Simulation summary

## Al4BAs5 in R3m
optB86b-vdW results
calculated direct gap Eg,dir: 0.406 eV